Simulation summary

| Formula | Symmetry | Method | Remark | ω_max(Γ) [cm^-1] |
|---|---|---|---|---|
| MgPbZnSnTe₄ | P2/m | PBEsol | without LO-TO splitting | 196 |
| NbBTe | R-3m | r2SCAN+D3(BJ) | without LO-TO splitting | 594 |